Computed values

Within DFT-r2SCAN, cubic LaYCuAg in F-43m is found to have a first-neighbor distance r(La–Ag) of 3.16 Å, a first-neighbor distance r(La–Cu) of 3.16 Å and a first-neighbor distance r(Y–Cu) of 3.16 Å.
Within DFT-r2SCAN, Pt2Ta9S6 in P-62m is found to have a first-neighbor distance r(Ta–S) of 2.36 Å and a first-neighbor distance r(Pt–Ta) of 2.62 Å.